{"formula": "(100)-oriented monoclinic CsS₂Sb surface", "sg": "P2₁/c", "case": "Cs termination above S, from the bulk band edges", "xc": "HSE06", "electron affinity χ [eV]": 1.9}
{"formula": "(10-1)-oriented monoclinic Cu₂O₅S surface", "sg": "C2/m", "case": "O termination above O and Cu, from the bulk band edges", "xc": "r²SCAN", "electron affinity χ [eV]": 6.1}
{"formula": "(100)-oriented monoclinic LuPS₄ surface", "sg": "P2₁/c", "case": "S termination above S and S, from the bulk band edges", "xc": "HSE06", "electron affinity χ [eV]": 4.0}
{"formula": "(110)-oriented tetragonal AgAlCd₂Se₄ surface", "sg": "I-42m", "case": "AgAlSe₂ termination above Se, from the bulk band edges", "xc": "HSE06", "electron affinity χ [eV]": 4.4}
{"formula": "CuMg2AlSe4", "sg": "I-42m", "case": "(101) surface, ending in half a plane of Cu over Se, from the bulk band edges", "xc": "HSE06", "electron affinity χ [eV]": 3.4}
{"formula": "(101)-oriented chalcopyrite AgGaS₂ surface", "case": "S termination above Ga, from the bulk band edges", "xc": "HSE06", "electron affinity χ [eV]": 4.3}
{"formula": "(102)-oriented tetragonal CuLaOTe surface", "sg": "P4/nmm", "case": "CuO termination above Te, from the bulk band edges", "xc": "r²SCAN", "electron affinity χ [eV]": 2.4}
{"formula": "(110)-oriented orthorhombic C₄CoN₆ surface", "sg": "Pnnm", "case": "N termination above 2 C, from the bulk band edges", "xc": "r²SCAN", "electron affinity χ [eV]": 5.2}
{"formula": "(001)-oriented tetragonal ordered Cd₀.₅Zn₀.₅Se surface", "sg": "P-4m2", "case": "a half layer of Cd termination above Se, from the bulk band edges", "xc": "HSE06", "electron affinity χ [eV]": 3.9}
{"formula": "(100)-oriented monoclinic K₂MoO₃S surface", "sg": "C2/m", "case": "K termination above O, from the bulk band edges", "xc": "HSE06", "electron affinity χ [eV]": 0.7}
{"formula": "Sr3AlSb3", "sg": "Cmce", "case": "(201) surface, ending in Sr over Sb, Sr, Sb, Al, Sr, Sb and Sr, from the bulk band edges", "xc": "r²SCAN+rVV10", "electron affinity χ [eV]": 2.8}
{"formula": "(001)-oriented orthorhombic IP₂₁Rb₄ surface", "sg": "Cmcm", "case": "a half layer of Rb termination above 2 P, from the bulk band edges", "xc": "HSE06", "electron affinity χ [eV]": 2.8}
{"formula": "(010)-oriented orthorhombic BaNb₈O₁₄ surface", "sg": "Pbam", "case": "O termination above a half layer of O and 2 Nb, from the bulk band edges", "xc": "r²SCAN", "electron affinity χ [eV]": 5.8}
{"formula": "(221)-oriented triclinic Mg₄N₄V surface", "sg": "P-1", "case": "N termination above MgVN, from the bulk band edges", "xc": "r²SCAN", "electron affinity χ [eV]": 3.1}
{"formula": "SrCaZnSb2", "sg": "Cmc21", "case": "(100) surface, ending in SrCaZnSb2 over SrCaZnSb2, from the bulk band edges", "xc": "HSE06", "electron affinity χ [eV]": 3.2}
{"formula": "InF2", "sg": "C2/c", "case": "(11-1) surface, ending in half a plane of In over F, from the bulk band edges", "xc": "r²SCAN", "electron affinity χ [eV]": 4.2}